Calculated properties

HSE06 hybrid DFT run on Mn3Ga2Al2 (C2/m), (100) surface, 12.1 Å film (remark: doubtful: it includes the strain energy of another functional's geometry) finished: surface energy σ = 1.31 J/m2
DFT (PBEsol) run on VRh2Ga (P4/mmm, no. 123), (110) surface plane, film 7.9 angstroms in thickness finished: surface energy σ = 2.25 J/m2
DFT (PBEsol) run on La3Pt2Ge4 (C2/m, no. 12), (010) surface plane, film 4.3 angstroms in thickness finished: surface energy σ = 1.25 J/m2
DFT (PBEsol) run on LaAu2Zn2 (I4/mmm, no. 139), (100) surface plane, film 6.1 angstroms in thickness finished: surface energy σ = 1.17 J/m2